First-principles data

At the r2SCAN+rVV10 level, C18H15BrF3NO [No. 1] shows a formation energy of -0.25 eV/atom. According to DFT-r2SCAN, SrPd(PO4)2 [No. 147] has a G-modulus of 46.4 GPa, a Young's modulus E of 113 GPa, a Poisson ratio (ν) of 0.22, a density of 4.41 g cm⁻³, a hydrostatic bulk modulus of 66.6 GPa and an elastic anisotropy index Aᵁ of 0.60. At the DFT-r2SCAN level, YAg2Zn5 [Immm] shows a spectral reflectance R(λ) at 450 nm of 54 %, a spectral reflectance R(λ) at 550 nm of 66 %, a spectral reflectance R(λ) at 633 nm of 69 % and a spectral reflectance R(λ) at 650 nm of 70 %. According to r2SCAN+rVV10, CsH6I3 [P-1] has a number of 5p electrons per cesium atom in filled states of 6.0, a centre of gravity of the occupied Cs 5p states with respect to the top of the valence band of -7.17 eV, a number of 1s electrons per hydrogen atom in filled states of 1.0, a centre of gravity of the occupied H 1s states with respect to the top of the valence band of -4.79 eV, a number of 5p electrons per iodine atom in filled states of 5.3 and a centre of gravity of the occupied I 5p states with respect to the top of the valence band of -0.83 eV.